Task: estimate the PBE0-D3(BJ)//ωB97X-D3(BJ) result for the gas-phase ion-pair formation e⁻ + GaMe2(OSiH3) → GaMe2⁺ + SiH3O⁻ + e⁻ (remark: not checked against measurements).
Answer: thermochemical threshold energy at 0 K 7.58 eV